| Formula | Symmetry | Functional | Remark | Result | lab value |
|---|---|---|---|---|---|
| lithium nickel vanadium oxide (LiNiVO₄) | C2/c | r2SCAN+U | - | largest atomic moment 1.68 μB; magnetisation 0.00 T; lead of parallel spins over the best other order -1.3 meV per magnetic atom | - |
| copper nickel gallium sulfide (CuNiGaS₃) | C222₁ | r2SCAN | - | largest atomic moment 1.24 μB; magnetisation 0.00 T; lead of parallel spins over the best other order -28 meV per magnetic atom | - |
| Cr1 O7 Si1 Te1 | P1 | r2SCAN+rVV10 | - | largest atomic moment 2.28 μB; magnetisation 0.00 T; lead of parallel spins over the best other order -167 meV per magnetic atom | - |
| yttrium cobalt manganese fluoride (YCoMnF₇) | Cc | r2SCAN+U | - | largest atomic moment 4.26 μB; magnetisation 0.00 T; lead of parallel spins over the best other order -12 meV per magnetic atom | - |
| Li10MnO6 | Pc | r2SCAN+U | - | largest atomic moment 3.78 μB; magnetisation 0.00 T; lead of parallel spins over the best other order -172 meV per magnetic atom | - |
| Ti-Ta-Mn compound Ti₄Ta₇Mn | P4/mmm | r2SCAN | - | largest atomic moment 3.63 μB; magnetisation 0.00 T; size of the spin polarisation at Fermi level 0.00 %; lead of parallel spins over the best other order -79 meV per magnetic atom | - |
| strontium lanthanum nickel nitride (SrLa₃Ni₂N₄) | Amm2 | PBEsol | - | largest atomic moment 0.33 μB; magnetisation 0.00 T; size of the spin polarisation at Fermi level 0.00 %; lead of parallel spins over the best other order -7 meV per magnetic atom | - |
| Ti-V-Ga compound TiV₆Ga | F4₁32 | r2SCAN | the magnetic order is undecided | largest atomic moment 0.97 μB; magnetisation 0.01 T; size of the spin polarisation at Fermi level 8 %; lead of parallel spins over the best other order -7 meV per magnetic atom | - |
| calcium lanthanum nickel nitride (Ca₂La₄Ni₃N₆) | I4mm | r2SCAN | - | largest atomic moment 0.66 μB; magnetisation 0.00 T; size of the spin polarisation at Fermi level 0.00 %; lead of parallel spins over the best other order -14 meV per magnetic atom | - |
| chromium silver germanide (CrAgGe₂) | Amm2 | r2SCAN | - | largest atomic moment 3.24 μB; magnetisation 0.01 T; size of the spin polarisation at Fermi level 24 % | - |
| zinc cobalt oxide (Zn₃CoO₄) | P3m1 | r2SCANh | - | largest atomic moment 2.45 μB; magnetisation 0.00 T; lead of parallel spins over the best other order -51 meV per magnetic atom | - |
| Ge1 Ni1 O5 Ru1 | P1̄ | r2SCAN+U | the magnetic order is undecided | largest atomic moment 1.69 μB; magnetisation 0.30 T; size of the spin polarisation at Fermi level 11 % | - |
| ZnScMoS4 | Imma | r2SCAN | - | largest atomic moment 1.85 μB; magnetisation 0.00 T; lead of parallel spins over the best other order -107 meV per magnetic atom | - |
| chromium vanadium oxide (Cr₂VO₅) | P2/c | r2SCAN+U | the magnetic order is undecided | largest atomic moment 2.46 μB; lead of parallel spins over the best other order 0.0 meV per magnetic atom | - |
| AlMo2(BO3)3 | P321 | r2SCAN+U | - | largest atomic moment 1.80 μB; magnetisation 0.00 T; lead of parallel spins over the best other order -10 meV per magnetic atom | - |
| scandium chromium oxide (ScCrO₄) | I4₁/amd | r2SCAN+U | - | largest atomic moment 0.81 μB; magnetisation 0.17 T; lead of parallel spins over the best other order 6 meV per magnetic atom | - |
| manganese arsenide (MnAs) | P6₃/mmc | r2SCAN | - | largest atomic moment 4.06 μB; magnetisation 1.28 T; size of the spin polarisation at Fermi level 50 %; lead of parallel spins over the best other order 41 meV per magnetic atom | MnAs (NiAs type, P63/mmc): ordered moment = 3.4 μB (for Mn); MnAs (hexagonal, P63/mmc): saturation magnetisation = 0.842 T |
| Ti-Mn-Al compound Ti₇MnAl₂₄ | Pm3̄m | r2SCAN | - | largest atomic moment 3.47 μB; magnetisation 0.11 T; size of the spin polarisation at Fermi level 2 %; lead of parallel spins over the best other order 44 meV per magnetic atom | - |
| BeNiHfS4 | P3m1 | r2SCAN+rVV10 | - | largest atomic moment 1.24 μB; magnetisation 0.01 T; size of the spin polarisation at Fermi level 15 % | - |
| Hf-Nb-Mn compound Hf₆Nb₂Mn₁₁ | P6̄m2 | r2SCAN | the magnetic order is undecided | largest atomic moment 3.11 μB; magnetisation 0.08 T; size of the spin polarisation at Fermi level 19 % | - |
| Fe-Co-Ni compound Fe₃Co₂Ni | P4/mmm | r2SCAN | - | largest atomic moment 3.10 μB; magnetisation 2.28 T; size of the spin polarisation at Fermi level 69 %; lead of parallel spins over the best other order 25 meV per magnetic atom | - |
| Ag1 Fe1 Li1 Nb1 O5 | Pca2₁ | r2SCAN | - | largest atomic moment 3.59 μB; magnetisation 0.00 T; lead of parallel spins over the best other order -340 meV per magnetic atom | - |
| titanium iron zinc carbide (TiFe₂ZnC₂) | P6₃/mmc | r2SCAN | - | largest atomic moment 1.33 μB; magnetisation 0.00 T; size of the spin polarisation at Fermi level 0.00 %; lead of parallel spins over the best other order -33 meV per magnetic atom | - |
| V-Sn compound VSn | P6/mmm | r2SCAN | - | largest atomic moment 1.76 μB; magnetisation 0.12 T; size of the spin polarisation at Fermi level 12 %; lead of parallel spins over the best other order -95 meV per magnetic atom | - |
| Fe3GaO4F4 | P21/m | r2SCAN+U | - | largest atomic moment 3.92 μB; magnetisation 0.45 T; lead of parallel spins over the best other order -141 meV per magnetic atom | - |
| strontium titanium oxide (SrTiO₂) | Cmcm | r2SCAN+U | - | largest atomic moment 0.87 μB; magnetisation 0.00 T; lead of parallel spins over the best other order -69 meV per magnetic atom | - |
| indium vanadium telluride (InVTe₃) | P2₁/m | r2SCAN+rVV10 | the magnetic order is undecided | largest atomic moment 2.19 μB; magnetisation 0.15 T; size of the spin polarisation at Fermi level 95 %; lead of parallel spins over the best other order 0.0 meV per magnetic atom | - |
| calcium yttrium manganese oxide (CaYMn₂O₆) | Pmc2₁ | r2SCAN | - | largest atomic moment 2.96 μB; magnetisation 0.76 T; size of the spin polarisation at Fermi level 100 %; lead of parallel spins over the best other order 22 meV per magnetic atom | - |
| vanadium chromium gallium nitride (V₃CrGa₂N₂) | P3m1 | r2SCAN | - | largest atomic moment 2.16 μB; magnetisation 0.00 T; size of the spin polarisation at Fermi level 0.00 %; lead of parallel spins over the best other order -36 meV per magnetic atom | - |
| Ti-Mn-Co compound Ti₂Mn₃Co | P6₃/mmc | r2SCAN | - | largest atomic moment 3.09 μB; magnetisation 1.04 T; size of the spin polarisation at Fermi level 14 % | - |
| Sr2CoSe4 | Pnma | r2SCAN | - | largest atomic moment 2.07 μB; magnetisation 0.00 T; size of the spin polarisation at Fermi level 0.00 %; lead of parallel spins over the best other order -47 meV per magnetic atom | - |
| As2 La1 Mn2 Nd1 Te2 | P2₁/m | r2SCAN+rVV10 | 4f moments left out | largest atomic moment 4.03 μB; magnetisation 0.00 T; lead of parallel spins over the best other order -367 meV per magnetic atom | - |